Calculations on MnPtCu₂ in P4/mmm with LDA yield a density of states within about 0.2 eV of the Fermi energy of 0.467 states/eV per atom, a mean Fermi velocity ⟨vF⟩ of 4.436 10⁵ m/s, a spin polarization near the Fermi level of -33.59 %, an arithmetic mean of the Voigt and Reuss shear moduli of 80.19 GPa, a modulus of elasticity (Hill average) of 212.1 GPa and a C11 of 270.0 GPa.
With LDA, we obtain for TiNiZn4Cd2 in P4/mmm a density of states within about 0.2 eV of the Fermi energy of 0.408 states/eV per atom.
With HSE, we obtain for ZrCoNiZn in F222 a density of states within about 0.2 eV of the Fermi energy of 0.294 states/eV per atom and a mean Fermi velocity ⟨vF⟩ of 6.230 10⁵ m/s.
With LDA, we obtain for Zr₂CuAl in P4/mmm a density of states within about 0.2 eV of the Fermi energy of 0.527 states/eV per atom and a mean Fermi velocity ⟨vF⟩ of 3.914 10⁵ m/s.
With GGA-PBEsol, we obtain for CdGeBi2 in I-42d a density of states within about 0.2 eV of the Fermi energy of 0.119 states/eV per atom.
With SCAN+rVV10, we obtain for ordered In₀.₇₅Al₀.₂₅As in Cmmm a density of states within about 0.2 eV of the Fermi energy of 0.497 states/eV per atom.
With r²SCAN, we obtain for Sc4MnPd2Zn in R-3m a density of states within about 0.2 eV of the Fermi energy of 0.586 states/eV per atom, an arithmetic mean of the Voigt and Reuss shear moduli of 44.60 GPa, a modulus of elasticity (Hill average) of 117.6 GPa, a C11 of 168.6 GPa, a C12 of 82.38 GPa and a C13 of 72.71 GPa.
With GGA-PBEsol, we obtain for NiB4 in R-3m (-1.6% biaxial strain in the (0001) plane) a density of states within about 0.2 eV of the Fermi energy of 0.166 states/eV per atom, a total energy per atom referenced to zero strain of 5.054 meV atom⁻¹ and an average of the two in-plane principal stresses (tension taken as positive) of -6.725 GPa.
Calculations on NbSn₂S₃Se₃ in R3 (at a pressure of 6 GPa) with rev-vdW-DF2 (remark: doubtful: the average over energy may be far from the value at the Fermi level itself, and can even change the other way) yield a density of states within about 0.2 eV of the Fermi energy of 0.259 states/eV per atom.
With r²SCAN-L, we obtain for α-MoB2 in P6/mmm a density of states within about 0.2 eV of the Fermi energy of 0.518 states/eV per atom and a mean Fermi velocity ⟨vF⟩ of 6.188 10⁵ m/s.
With GGA-PBEsol, we obtain for EuCu₂Si₂ in I4/mmm (at a pressure of 16 GPa) a density of states within about 0.2 eV of the Fermi energy of 1.154 states/eV per atom, a spin polarization near the Fermi level of 75.79 % and a largest local magnetic moment (spin contribution) of 6.340 μB.
With optB86b-vdW, we obtain for Hf₃NiRh₂ in P4/mmm a density of states within about 0.2 eV of the Fermi energy of 0.907 states/eV per atom.
Calculations on Pd3SeS3Te2 in P3m1 with LDA yield a density of states within about 0.2 eV of the Fermi energy of 0.480 states/eV per atom.
Calculations on ordered BaSi₀.₂₅Ge₀.₇₅ in Cm ([010] axis strained uniaxially by +1.6%) with HSE yield a density of states within about 0.2 eV of the Fermi energy of 0.211 states/eV per atom, a total energy per atom referenced to zero strain of 1.530 meV atom⁻¹ and a uniaxial stress σ (positive in tension) of 0.918 GPa.
Calculations on Ca₃YPt₄ in I4/mmm (uniaxially strained by +1.5% along [001], zero transverse strain) with optB88-vdW yield a density of states within about 0.2 eV of the Fermi energy of 0.312 states/eV per atom.
With GGA-PBEsol, we obtain for HfTaGe in I4/mmm a density of states within about 0.2 eV of the Fermi energy of 0.438 states/eV per atom.
Calculations on LaCr₂Si₂ in I4/mmm (uniaxially strained by +1.6% along [110], zero transverse strain) with BEEF-vdW yield a density of states within about 0.2 eV of the Fermi energy of 0.562 states/eV per atom and a largest local magnetic moment (spin contribution) of 2.387 μB.
Calculations on Co3In2 in P-3m1 with r²SCAN+SOC yield a density of states within about 0.2 eV of the Fermi energy of 0.739 states/eV per atom, a largest local magnetic moment (spin contribution) of 2.113 μB and a largest magnitude of the atomic orbital moment μL of 0.075 μB.
Calculations on rutile VO₂ in P4₂/mnm ([110] axis strained uniaxially by -1.5%) with r²SCAN yield a density of states within about 0.2 eV of the Fermi energy of 0.459 states/eV per atom, a spin polarization near the Fermi level of 100 %, a largest local magnetic moment (spin contribution) of 0.969 μB, a total energy per atom referenced to zero strain of 3.366 meV atom⁻¹ and a uniaxial stress σ (positive in tension) of -7.529 GPa.
With GGA-PBEsol, we obtain for Fe3RhPt2 in P3m1 (on the lattice of Ru3RhPt2) a density of states within about 0.2 eV of the Fermi energy of 1.384 states/eV per atom, a spin polarization near the Fermi level of -16.93 % and a largest local magnetic moment (spin contribution) of 2.884 μB.
With HSE, we obtain for Ca₂IrZnC in P4/mmm a density of states within about 0.2 eV of the Fermi energy of 0.301 states/eV per atom.
Calculations on Au₆InSn₂ in C2/m ([100]–[010] shear strain: +0.75%) with GGA-PBEsol yield a density of states within about 0.2 eV of the Fermi energy of 0.354 states/eV per atom, a total energy per atom referenced to zero strain of 0.092 meV atom⁻¹ and a σ_shear of 0.190 GPa.
With AM05, we obtain for HfMo₈ in I4/mmm a density of states within about 0.2 eV of the Fermi energy of 0.520 states/eV per atom.
Calculations on Ti₃Mn₂Pd in P4/mmm with r²SCAN (remark: doubtful: the average over energy may be far from the value at the Fermi level itself, and can even change the other way) yield a density of states within about 0.2 eV of the Fermi energy of 0.319 states/eV per atom.
Calculations on CoTe in P4/nmm with rev-vdW-DF2 yield a density of states within about 0.2 eV of the Fermi energy of 1.050 states/eV per atom and a mean Fermi velocity ⟨vF⟩ of 2.759 10⁵ m/s.
With GGA-PBEsol, we obtain for Sr₂ErPt₄Si₃ in P4̄m2 (remark: doubtful) a density of states within about 0.2 eV of the Fermi energy of 1.248 states/eV per atom and a spin polarization near the Fermi level of -65.01 %.
Calculations on UNi₄Al in F4̄3m (+3% biaxial (001) strain at constant perpendicular cell length) with GGA-PBEsol yield a density of states within about 0.2 eV of the Fermi energy of 1.642 states/eV per atom, a total energy per atom referenced to zero strain of 28.25 meV atom⁻¹ and an average of the two in-plane principal stresses (tension taken as positive) of 10.61 GPa.
Calculations on V6PdPt in Pm-3 with AM05 yield a density of states within about 0.2 eV of the Fermi energy of 1.501 states/eV per atom.
With TASK, we obtain for Ni₂AuIn in P4/mmm (biaxially strained by +0.75% in the (100) plane) a density of states within about 0.2 eV of the Fermi energy of 0.269 states/eV per atom and a mean Fermi velocity ⟨vF⟩ of 4.436 10⁵ m/s.
With HSE, we obtain for LaNiCu₂ in R3m a density of states within about 0.2 eV of the Fermi energy of 0.349 states/eV per atom and a mean Fermi velocity ⟨vF⟩ of 4.903 10⁵ m/s.
With r²SCAN, we obtain for Ti₄InCN₂ in P6̄m2 a density of states within about 0.2 eV of the Fermi energy of 0.440 states/eV per atom.
With r²SCAN+SOC, we obtain for B2 RhGa in Pm-3m a density of states within about 0.2 eV of the Fermi energy of 0.384 states/eV per atom.